Mg5ZnGeO8 [Immm]
functional: MACE-MPA-0 (machine-learned potential)
formation energy: -2.5 eV per atom

MnFe4Al3 [P4/mmm]
functional: PET-OMat-S (machine-learned potential)
formation energy: -0.3 eV per atom

SrHgSn [P63mc]
functional: GGA-PBEsol
formation energy: -0.6 eV per atom

MnPd4Pt [C2/m]
functional: HSE
remark: not the ground state
formation energy: -0.4 eV per atom